{"compound": "In3GaTe2SeS", "space_group": "P3m1", "system": "SL with (m, n) = (1, 1)", "method": "DFT (LDA)", "remark": "doubtful: it includes the strain energy of another functional's geometry", "formation energy per atom [eV/atom]": -0.36}
{"compound": "AlGaP2", "space_group": "P-4m2", "system": "1 + 1 superlattice", "method": "DFT-PBE", "polycrystalline shear modulus in the Voigt-Reuss-Hill approximation [GPa]": 49.11, "modulus of elasticity (Hill average) [GPa]": 122.2, "isotropic Poisson ratio (VRH)": 0.245, "Vickers hardness H_V from an empirical formula [GPa]": 7.416, "longitudinal acoustic velocity (polycrystalline average) [km s⁻¹]": 6.784, "transverse sound velocity v_t of the polycrystalline aggregate [km s⁻¹]": 3.945}
{"compound": "BiSbSe2Te", "system": "free-standing 2D crystal, bilayer, parallel stacking, Se over Te", "method": "PBEsol+D3(BJ)", "electron affinity χ [eV]": 4.67}
{"compound": "TlGaSeTe", "system": "free-standing 2D crystal", "method": "PBE+D3", "DOS within ~0.2 eV of E_F [states/eV per atom]": 0.093}